DFT results

## monoclinic Ag2Au6Zn3 in C2/m, No. 12
r2SCAN results
calculated band gap in the presence of spin-orbit coupling: 0.00 eV